Formula	Space group	Case	Theory	Remark	Result
RuSeTe	P2_13, no. 198	-	rVV10	doubtful: it includes the strain energy of another functional's geometry	formation energy -0.25 eV per atom
IrRhZnGa intermetallic	F-43m, no. 216	(110) slab, 6.3 Å thick layer	HSE12	-	calculated band gap 0.00 eV
Y8As4P3S	R-3m	C substituting for P, 1 in 6	HSE06	-	density of states within about 0.4 eV of the Fermi level 0.098 states/eV per atom
Ta5In intermetallic	C2/m, no. 12	Mo(Ta) center (site 1 of 3), on 1 of 20 sublattice sites	BEEF-vdW	-	density of states within about 0.4 eV of the Fermi level 0.866 states/eV per atom